Simulation summary

We ran PBE0@PBE on an atomically thin sheet of γ-gallium selenide (1L) and found that its ionisation energy is 6.70 eV. As measured, GaSe (phase not stated) has an ionisation energy of 5.4 eV.

We ran DFT-PBEsol on an I substitutional on Se (I_Se) (site 2 of 3) in a sheet of Mo2S5Se3W2 (with 11.1% iodine) (remark: doubtful) and found that its ionisation energy is 3.87 eV.

We ran TPSS on the magnesium metasilicate ilmenite(0001) surface (18.3 Å thick layer) and found that its ionisation energy is 5.13 eV.

When the (11-20) surface of CsRbClI (R3m) (7.7 Å film) is calculated with LAK, the ionisation energy is 5.32 eV.

We ran DFT-PBEsol on a (010)-oriented surface of Ge2Sb2Te5 (GST) (Cm, monoclinic) (12.0 Å thick layer) and found that its ionisation energy is 4.49 eV.

We ran HSE06@PBE on an atomically thin sheet of SnO2 (tin dioxide) and found that its ionisation energy is 9.65 eV.

When a (11-20)-oriented surface of ZnSiN2 (zinc silicon nitride) (P3m1, trigonal) (4.6 Å thick layer) is calculated with DFT-PBE, the ionisation energy is 5.57 eV.

When the CdSSeZn(11-20) surface (P3m1, trigonal) (6.1 Å thick layer) is calculated with DFT-PBEsol, the ionisation energy is 5.98 eV.